{"formula": "tetragonal Y2SnMoO8", "sg": "I-4", "xc": "DFT-r2SCAN", "lowest optical phonon at the zone centre (negative if imaginary) [cm⁻¹]": 113.0}